Q: What does PBEsol on rescaled r2SCAN geometries give for an unsupported 1.28-nm-thick nanosheet with (100) faces, made of nickel monosilicide in Pnma (20 atomic planes, both surfaces ending in Si 0.87 Å above the adjacent Ni plane as cut, ordered Cl overlayer adsorbed on the upper surface at a coverage of 5.4 atoms nm⁻²) (remark: not checked against measurements)?
A: The [E(slab + n Cl) − E(slab) − (n/2) E(Cl$_2$)]/n without ZPE is -2.23 eV.

Q: What does RPBE on rescaled r2SCAN geometries give for an unsupported 0.8-nm-thick nanosheet with (100) faces, made of copper dialuminide in I4/mcm (atomic layers: 8, termination: Al on both faces, as-cut spacing to next Al layer: 1.09 Å, adsorbate: ordered Cl on top face, coverage: 3.5 atoms/nm²) (remark: not checked against measurements)?
A: The [E(slab + n Cl) − E(slab) − (n/2) E(Cl$_2$)]/n without ZPE is -2.15 eV.